Simulation summary

| compound | space group | case | theory | remark | result | measured |
|---|---|---|---|---|---|---|
| In3 Sn1 | Cm, monoclinic | (010) facet, thickness t = 5.5 Å | DFT (PBEsol) | - | mean distance to the nearest neighbour 2.876 Å; distance between the film's outermost nuclei 3.204 Å; shortest distance between two atoms 2.865 Å | - |
| Ga3AlPAs3 | R3m | neutral P vacancy, 32-atom cell, from the pure elements | DFT (PBEsol) | - | defect formation energy 3.00 eV | - |
| Ga1 Sb1 Se2 Te1 | Cm, monoclinic | nanosheet, N = 2 layers | r2SCAN+D3(BJ) | doubtful | work function 5.21 eV | - |
| Co1 Fe1 | Cmmm, orthorhombic | (010) facet, thickness t = 8.0 Å | DFT (PBE) | - | net moment 2.22 μB per atom | - |
| rock-salt titanium(III) nitride | - | tin incorporated on the titanium sublattice (Sn_Ti), substitution level 1/16 | LAK | doubtful: it includes the strain energy of another functional's geometry | substitution energy 6.43 eV | - |
| Ge1 Mg2 O6 Si1 | R3, rhombohedral | indium incorporated on the silicon sublattice (In_Si), substitution level 1/4 | B3LYP | - | calculated gap between filled and empty levels 0.000 eV; net spin moment of the cell 1 μB; largest spin moment on one atom 0.094 μB | - |
| Al4 Ga1 In1 N6 | Cm, monoclinic | - | rSCAN | doubtful: it includes the strain energy of another functional's geometry | energy of formation -1.23 eV per atom | - |
| Al4TeSe2S | P3m1 | I substituting for Se (site 2 of 2), 1 in 8 | r2SCAN+D3(BJ) | - | calculated widest gap near the Fermi level 0.243 eV; calculated gap between filled and empty levels 0.243 eV | - |
| Li2RhPtGa4 | R-3m | Sn substituting for Ga (14-fold site), under +2% of biaxial strain in the (0001) plane ({111} on the underlying cubic axes), 1 in 16 | DFT (PBEsol) | - | density of states within about 0.4 eV of the Fermi level 0.317 states/eV per atom | - |
| α-cristobalite SiO2 | P41212 | (100) surface, 7.6 Å film | MS2 | doubtful: it includes the strain energy of another functional's geometry | surface energy 0.63 J/m² | SiO2 (amorphous): mean surface energy = 0.259 J/m² (296 K, surface enthalpy, dried precipitated silica gel, heat of solution calorimetry) |
| orthorhombic palladium monosilicide | - | (010) facet, thickness t = 3.5 Å | DFT (PBE) | - | surface energy 1.24 J/m² | - |
| Cd1 Se1 Te1 Zn1 | P3m1, trigonal | bismuth incorporated on the tellurium sublattice (Bi_Te) (site 3 of 3), substitution level 1/9 | DFT (PBE) | doubtful: the moment doesn't fit the electron count, so bands are partly filled on this k-mesh | net spin moment of the cell 0.555 μB; largest spin moment on one atom 0.061 μB | - |